Task: estimate the transition-state theory on r2SCAN+rVV10 (no better than guessing on published processes) result for the initial uptake of (1,3-cyclohexadiene)(p-cymene)ruthenium after the inhibitor bis(dimethylamino)dimethylsilane (100 Pa; a full layer wherever it stays) on clean Ru(0001) vs. amorphous SiO2 with 4.1 OH/nm² (10 Pa precursor partial pressure) (remark: this method missed its lab check on sticking probabilities; first steps on ideal surfaces, not a film's selectivity; one patch of a glass that a learned potential made; the limits are for a further step that takes 1 s or no time; the slab has a lower form; this approach missed its lab check on selectivity; uptake on Ru(0001) may be too high; uptake on SiO2 is rough).
Answer: log10 uptake-rate ratio, Ru(0001) over SiO2, at 150 °C (lower bound) -1.4, log10 uptake-rate ratio, Ru(0001) over SiO2, at 250 °C (lower bound) -1.1, log10 uptake-rate ratio, Ru(0001) over SiO2, at 350 °C (lower bound) -0.9, log10(uptake rate on Ru(0001) / uptake rate on SiO2) at 150 °C, upper limit 8.7, log10(uptake rate on Ru(0001) / uptake rate on SiO2) at 250 °C, upper limit 9.6 and log10(uptake rate on Ru(0001) / uptake rate on SiO2) at 350 °C, upper limit 10.1